Calculated properties

FeOI [P2/c] by rVV10 -> mean bond length between the I site and its 2 nearest neighbours 2.772 angstrom